Simulation summary

crystal; symmetry; system; method; remark; γ_surf [J m⁻²]
Nb2VMo; Fm-3m; (110) surface, 11.2 Å film; r²SCAN; -; 2.50
orthorhombic Al2 As3 B3 Sb2(010); Imm2; 5.6 Å thick; r²SCAN; doubtful: the cells may differ in a second way, such as a distortion that only some of them made, so their differences needn't come from the stated change; 0.88
LaIrRhSnP; P4/nmm; (100) surface, 4.1 Å film; HSE06; doubtful: it includes the strain energy of another functional's geometry; 1.14
monoclinic Ag1 Ni1 Zn4(100); C2/m; 17.2 Å thick; r2SCAN+rVV10; -; 1.24